rev-vdW-DF2 predicts that (CH3)3CNH2* dissociation to CH3C(CH2)(CH3)NH2* + H* on CO/Rh(111) with 7.9 CO species/nm² (cell cross-section 1.01 nm^2) (remark: this method missed its lab check on clean surfaces' barriers) has an E_TS − E_IS, with the adsorbed reactant as initial state of 0.68 eV and an E_TS(covered) − E_TS(clean), both relative to the gas phase of -0.26 eV.
rev-vdW-DF2 predicts that the reaction Ir(hfac)(CO)2* → Ir(CO)2* + hfac* on Ir(211) precovered with 7.7 NH per nm² (1.82 nm² cell, hfac: hexafluoroacetylacetonate) (remark: this method missed its lab check on clean surfaces' barriers; an adsorbed state may be short-lived; it may split as it lands; the barrier may be far too high, as the path may not begin at the reactant's lowest pose; DFT didn't follow the whole path) has an E_TS − E_IS, with the adsorbed reactant as initial state of 0.73 eV.
rev-vdW-DF2 predicts that the reaction SiH3Cl* → SiH2Cl* + H* on Ni/Si-terminated NiSi(111) precovered with 1.9 dmap per nm² (1.54 nm² cell, dmap: 1-dimethylamino-2-propoxide) (remark: this method missed its lab check on clean surfaces' barriers; the layer has a lower arrangement that the search missed) has an E_TS − E_IS, with the adsorbed reactant as initial state of 0.15 eV and an E_TS relative to the gas-phase reactant of -0.52 eV.
rev-vdW-DF2 predicts that the reaction SiH3N(CH3)2* → N(CH3)2* + SiH3* on Si-terminated CoSi2(111) precovered with 4.0 (Cp) per nm² (1.49 nm² cell) (remark: this method missed its lab check on clean surfaces' barriers; an adsorbed state may be short-lived; the layer has a lower arrangement that the search missed; the barrier may be too high, as the path starts above the reactants' lowest state; the barrier may be too low, as DFT didn't follow the whole path) has an E_TS − E_IS, with the adsorbed reactant as initial state of 2.50 eV.
optB88-vdW//rev-vdW-DF2 gives the reaction Ru(dmbd)(CO)3* → Ru(CH3C(CH)C(CH2)CH3)(CO)3* + H* on Ru(0001) precovered with 7.5 NH per nm² (1.59 nm² cell, dmbd: 2,3-dimethylbutadiene) (remark: the same calculation in rev-vdW-DF2 missed its lab check on clean surfaces' barriers; a ligand is bound by another atom than usual; the layer has a lower arrangement that the search missed) an E_TS − E_IS, with the adsorbed reactant as initial state of 1.05 eV.
optB88-vdW//rev-vdW-DF2 gives CH3CH(CH2)NH2* → CH2CH(CH2)NH2* + H* on the Al-terminated NiAl(100) surface (remark: the same calculation in rev-vdW-DF2 missed its lab check) an E_TS − E_IS, with the adsorbed reactant as initial state of 1.44 eV.
r2SCAN+rVV10//rev-vdW-DF2 gives the bond-breaking step CH3CH2I* → CH2CH2I* + H* on oxygen-precovered molybdenum (110), 10.7 O nm⁻² (cell cross-section 1.12 nm^2) (remark: the same calculation in rev-vdW-DF2 missed its lab check on clean surfaces' barriers; the layer has a lower arrangement that the search missed; the barrier may be too high, as the path starts above the reactants' lowest state; the layer rearranges into a higher form than its reference, and a lower one may exist; further bonds break past the saddle) an E_TS − E_IS, with the adsorbed reactant as initial state of 1.18 eV.
RPBE//rev-vdW-DF2 predicts that the surface reaction SiH2I2* → SiH2I* + I* on silicon-terminated NiSi2(111) precovered with 5.2 CH2CHCH2/nm² (cell cross-section 1.15 nm^2) (remark: the surface itself rearranges; the layer has a lower arrangement that the search missed; the barrier may be too high, as the path starts above the reactants' lowest state; the layer rearranges into a higher form than its reference, and a lower one may exist; the search may have missed a lower arrangement of the layer; only an estimate, as no saddle converged; the reactant is unbound in this method, so this means little) has an E_TS − E_IS, with the adsorbed reactant as initial state of 2.71 eV.
optB88-vdW//rev-vdW-DF2 predicts that the reaction SiH3N(CH3)2* → N(CH3)2* + SiH3* on Si-terminated tetragonal MoSi2(112) precovered with 8.1 Cl per nm² (cell cross-section 1.24 nm^2) (remark: the same calculation in rev-vdW-DF2 missed its lab check on clean surfaces' barriers; the surface itself rearranges; the layer has a lower arrangement that the search missed; the layer rearranges into a higher form than its reference, and a lower one may exist; may include a further rebuilding of the surface) has an E_TS − E_IS, with the adsorbed reactant as initial state of 3.38 eV.
RPBE//rev-vdW-DF2 predicts that the reaction Al(N(CH3)2)2(Cp)* → Al(N(CH3)2)2* + (Cp)* on Al/Cu-terminated θ-CuAl2(101) (remark: the surface itself rearranges; the saddle has no imaginary mode on a rigid slab) has an E_TS − E_IS, with the adsorbed reactant as initial state of 0.26 eV.